{"formula": "TaFeBa2O6", "sg": "P4/mmm, No. 123", "xc": "revTPSS", "remark": "not the ground state; doubtful: it includes the strain energy of another functional's geometry", "formation energy [eV/atom]": -2.61}
{"formula": "Ni3Co3Mg2C2", "sg": "P-4m2, No. 115", "xc": "DFT-LDA", "remark": "doubtful: it includes the strain energy of another functional's geometry", "formation energy [eV/atom]": -0.07}
{"formula": "fluorite ZrO2", "xc": "DFT-LDA", "formation energy [eV/atom]": -3.81, "measured": "ZrO2 (monoclinic, P21/c): formation enthalpy = -258.1 kcal/mol"}
{"formula": "ordered GaSe0.5S0.5", "sg": "P-3m1, No. 164", "xc": "DFT-LDA", "formation energy [eV/atom]": -0.66}
{"formula": "ZnCa3F8", "sg": "Cmmm, No. 65", "xc": "DFT (PBE)", "formation energy [eV/atom]": -3.44}
{"formula": "SnSi3CGe3", "sg": "Amm2", "xc": "PET-OMat-S (machine-learned potential)", "formation energy [eV/atom]": 0.41}
{"formula": "BiCuNF", "sg": "P3m1, No. 156", "xc": "PET-MAD-S 1.6 (machine-learned potential)", "remark": "doubtful: it includes the strain energy of another functional's geometry", "formation energy [eV/atom]": -0.23}
{"formula": "HgAu2SiTe4", "sg": "I-42m, No. 121", "xc": "DFT (PBE)", "formation energy [eV/atom]": -0.09}
{"formula": "Ti2AlKO6", "sg": "Amm2, No. 38", "xc": "DFT-LDA", "formation energy [eV/atom]": -3.08}
{"formula": "AgCd", "sg": "Pm-3m, No. 221", "xc": "DFT-LDA", "formation energy [eV/atom]": -0.08, "measured": "formation enthalpy = -10.9 kJ/mol (298 K)"}
{"formula": "IrScKO4", "sg": "I4mm, No. 107", "xc": "SevenNet-l3i5 (machine-learned potential)", "formation energy [eV/atom]": -1.60}
{"formula": "NiCoFe", "sg": "P3m1, No. 156", "xc": "MACE-MPA-0 (machine-learned potential)", "formation energy [eV/atom]": 0.03}
{"formula": "Zr2TiMoTe8", "sg": "P2/m", "xc": "r2SCAN+rVV10", "remark": "doubtful: it includes the strain energy of another functional's geometry", "formation energy [eV/atom]": -0.72}
{"formula": "SbB5P6", "sg": "Amm2", "xc": "rev-vdW-DF2", "formation energy [eV/atom]": 0.42}
{"formula": "AlIn4BPAs5", "sg": "Cm, No. 8", "xc": "DFT (PBEsol)", "formation energy [eV/atom]": -0.08}
{"formula": "Fe14CoNi", "sg": "Pm-3m", "xc": "DFT (PBE)", "formation energy [eV/atom]": -0.01}
{"formula": "ordered Ta0.4Nb0.6P", "sg": "R-3m, No. 166", "xc": "r2SCAN+D3(BJ)-ATM", "remark": "doubtful: it includes the strain energy of another functional's geometry", "formation energy [eV/atom]": -0.65}
{"formula": "PbSnO2Se", "sg": "I4mm", "xc": "DFT (PBEsol)", "formation energy [eV/atom]": -0.91}
{"formula": "SnZnO3", "sg": "R32, No. 155", "xc": "SevenNet-l3i5 (machine-learned potential)", "formation energy [eV/atom]": -1.50}
{"formula": "ordered Hf0.4Ti0.6C", "sg": "R-3m, No. 166", "xc": "DFT (PBE)", "formation energy [eV/atom]": -0.90}
{"formula": "ordered BaZr0.5Ti0.5O3", "sg": "P4/mmm, No. 123", "case": "Pmm2 starting configuration", "xc": "DFT (PBE)", "formation energy [eV/atom]": -3.16}
{"formula": "Al5WTi2", "sg": "Pmm2, No. 25", "xc": "DFT (PBEsol)", "formation energy [eV/atom]": -0.27}
{"formula": "VNbMoSi6", "sg": "P2, No. 3", "xc": "DFT-LDA", "remark": "doubtful: it includes the strain energy of another functional's geometry", "formation energy [eV/atom]": -0.56}
{"formula": "VTiC2", "sg": "Pmmm, No. 47", "xc": "DFT (PBE)", "formation energy [eV/atom]": 0.04}